PBE run on NaCu3S2 (space group C2/m) (remark: doubtful: it includes the strain energy of another functional's geometry) finished: energy of formation = -0.40 eV per atom
PBEsol run on Ru3O4 (space group Fd-3m), on the lattice of Fe3O4 finished: density of states within about 0.4 eV of the Fermi level = 0.969 states/eV per atom, spin polarisation near the Fermi level = -10.24 %, largest spin moment on one atom = 0.354 μB
LDA run on PbCd₆HgSe₈ (space group Pm), +1.5% biaxial strain parallel to (001), zero out-of-plane strain finished: energy relative to the unstrained cell = 4.547 meV/atom, mean in-plane stress, positive in tension = 1.636 GPa
PBE run on PtCu₅Al₂ (space group R3̄m) finished: volume = 13.1 Å³ per atom
LDA run on WS₂ (space group P6₃/mmc), uniaxial strain ε = +1% along [112̄0] finished: energy relative to the unstrained cell = 1.301 meV/atom, uniaxial stress, positive in tension = 2.419 GPa
r2SCAN run on ZrSi (space group P6₃/mmc) (remark: doubtful: the k-mesh, or the interpolation on it, may be too coarse) finished: density of states within about 0.2 eV of the Fermi level = 0.297 states/eV per atom, mean Fermi velocity = 4.836 10⁵ m/s
PBEsol run on TiNiSi₂ (space group P4/mmm), biaxial ε∥ = +1.5%, (001) plane (remark: without LO-TO splitting) finished: top optical phonon = 404 cm⁻¹
PBE run on HfZr₂O₆ (space group C2), uniaxial strain ε = -3% along [001] finished: energy relative to the unstrained cell = 2.442 meV/atom, uniaxial stress, positive in tension = -0.978 GPa